Task: estimate the r2SCAN+rVV10 result for C11H9N3O2 [P21].
Answer: avg. Bader vol. (C) 9.4 Å^3, avg. Bader vol. (H) 5.3 Å^3, avg. Bader vol. (O) 17.1 Å^3 and avg. Bader vol. (N) 14.6 Å^3

Task: estimate the r2SCAN meta-GGA result for Mn2CrAl [Fm-3m].
Answer: L* (CIELAB colour) 68, CIELAB a* 4, yellowness (b*) -12 and CIELAB chroma C* 12